{"compound": "barium ruthenium germanide BaRu3Ge6", "space_group": "Cmcm", "method": "r2SCAN", "states at the Fermi level per eV per atom of its element (Ba 5d)": 0.20, "states at the Fermi level per eV per atom of its element (Ru 4d)": 0.67, "states at the Fermi level per eV per atom of its element (Ge 4s)": 0.015, "states at the Fermi level per eV per atom of its element (Ge 4p)": 0.17}
{"compound": "CuInZrTe2Se", "space_group": "Cmcm", "method": "r2SCAN+rVV10", "states at the Fermi level per eV per atom of its element (Cu 3d)": 0.003, "states at the Fermi level per eV per atom of its element (In 5s)": 0.005, "states at the Fermi level per eV per atom of its element (In 5p)": 0.001, "states at the Fermi level per eV per atom of its element (Zr 4d)": 0.028, "states at the Fermi level per eV per atom of its element (Te 5s)": 0.00, "states at the Fermi level per eV per atom of its element (Te 5p)": 0.005}
{"compound": "nickel zirconium silicide Ni2ZrSi", "space_group": "Cmcm", "method": "r2SCAN", "states at the Fermi level per eV per atom of its element (Ni 3d)": 0.58, "states at the Fermi level per eV per atom of its element (Zr 4d)": 0.70, "states at the Fermi level per eV per atom of its element (Si 3p)": 0.38}
{"compound": "Pu2H3Cl", "space_group": "P-3m1", "method": "r2SCAN", "states at the Fermi level per eV per atom of its element (Pu 6d)": 0.037, "states at the Fermi level per eV per atom of its element (Pu 5f)": 1.66, "states at the Fermi level per eV per atom of its element (H 1s)": 0.001, "states at the Fermi level per eV per atom of its element (Cl 3p)": 0.022}